According to r²SCAN+rVV10, a free-standing (010) film of 4 cation layers cut from monoclinic (P21/c) ZrO2 (bare) (remark: not checked against measurements; the film left that phase as it relaxed, and what it became depends on the search) has an excess stress per face along the cell's 5.13 Å edge (positive if tensile) of 2.03 N/m, an excess stress per face perpendicular to the cell's 5.13 Å edge (positive if tensile) of 5.69 N/m and a magnitude of the shear excess stress per face along the cell's 5.13 Å edge of 0.69 N/m.